Simulation summary

When a Mg4AgCu(100) slab (I422) (16.2 Å thin film) is calculated with DFT (PBEsol), the D(E) averaged from about 0.2 eV below to about 0.2 eV above E_F is 0.399 states/eV per atom.
We ran r2SCAN meta-GGA on the (001) surface of MoNi2 (I4/mmm) (16.1 Å film) and found that its electron work function is 4.16 eV.
When Co3Pd5Ni2 (P3m1) is calculated with MACE-MPA-0 (machine-learned potential), the K_0 is 167 GPa.
When Au substituting for Ag in Ru6CoAg (P4/mmm) (1 in 4) is calculated with HSE06 hybrid DFT, the D(E) averaged from about 0.4 eV below to about 0.4 eV above E_F is 0.835 states/eV per atom.
We ran HSE06 hybrid DFT on Y4PtZn2Al (R-3m) and found that its D(E) averaged from about 0.4 eV below to about 0.4 eV above E_F is 0.433 states/eV per atom.
We ran HSEsol on a Ti2In5(100) slab (P4/mbm) (5.0 Å thin film) (remark: doubtful: it includes the strain energy of another functional's geometry) and found that its specific surface energy is 1.38 J m⁻².
When a (001) thin film of Ti4Nb2Mo (approximately 12 Å in thickness, {11-20}-oriented in the parent hexagonal frame, tantalum in place of the outermost niobium) is calculated with HSE06 hybrid DFT, the calculated VBM–CBM gap is 0.00 eV.
When Fe_Ni (site 3 of 4) in Hf2Ni9Al (P4/mmm) (1 out of 36) is calculated with DFT (PBEsol), the D(E) averaged from about 0.4 eV below to about 0.4 eV above E_F is 0.672 states/eV per atom, the spin polarization near the Fermi level is -18.61 %, the net magnetic moment of the simulation cell (spin only) is 3.494 Bohr magnetons and the maximum site-projected spin moment is 1.857 Bohr magnetons.